Formula & Symmetry & System & Theory & Remark & Result \\
\hline
BaSiF$_6$ (11$\bar{2}$0) & R$\bar{3}$m & 10.8 Å thick film & HSEsol+SOC & - & calculated energy band gap 9.22 eV \\
AuPd$_4$W (110) & Pmmm & 9.1 Å thick film & MS-PBEl & - & WF 4.92 eV \\
SnNi$_2$Sb & Pmmn & antimony-site cadmium (Cd$_\text{Sb}$), 1/8 substitution & GGA-PBEsol & - & mean density of states in a window of roughly ±0.4 eV centred on E$_F$ 0.487 states/eV per atom \\
ReMoS$_3$Se & Cm & freestanding sheet, N = 3 layers & rVV10 & - & mean density of states in a window of roughly ±0.2 eV centred on E$_F$ 0.513 states/eV per atom \\
Au8CuIn2 & Immm & (001) surface, 17.7 Å film & PET-MAD-S 1.6 (machine-learned potential) & - & γ$_{surf}$ 0.84 J m⁻² \\
wolframite-type MgMoO4 & P2/c & Si substituting for Mg, 12.5% Si & GGA-PBEsol & - & total magnetization of the cell 2 μ_B; largest on-site spin moment 0.254 μ_B \\
Rh$_2$LaB$_2$N & I4/mmm & nitrogen-site sulfur (S$_\text{N}$), 1/5 substitution & MS-PBEl & doubtful: it includes the strain energy of another functional's geometry & substitution energy 1.02 eV \\
AlRuCrHf (110) & F$\bar{4}$3m & 19.8 Å thick film & r²SCAN & doubtful & WF 4.44 eV \\
Al$_3$ZnTi$_2$ & - & (100)-oriented slab, film thickness ~8 Å, plane indexed on the ordered lattice & r²SCAN & - & mean density of states in a window of roughly ±0.2 eV centred on E$_F$ 0.531 states/eV per atom \\
ZnCaBaS$_3$ & Cmcm & zinc-site gallium (Ga$_\text{Zn}$), 1/6 substitution & HSE & - & calculated widest band gap in the vicinity of the Fermi level 2.403 eV; calculated HOMO-LUMO energy gap ΔE$_{HL}$ 0.000 eV \\
Ga$_2$Pd$_2$ScY (11$\bar{2}$0) & P$\bar{3}$m1 & 8.8 Å thick film & MS1 & - & mean density of states in a window of roughly ±0.2 eV centred on E$_F$ 0.795 states/eV per atom \\
Nb8Mn5Fe3 & Pm-3m & - & r²SCAN & - & V/N 14.3 Å^3/atom \\